DFT results

Within MS1, Al1 La1 Mg1 Y1 in No. 216 is found to have a density of states within about 0.2 eV of the Fermi level of 0.580 states/eV per atom and a mean Fermi velocity of 3.214 10⁵ m/s.
Within DFT-PBEsol, Au5Pd in R32 is found to have a density of states within about 0.2 eV of the Fermi level of 0.315 states/eV per atom.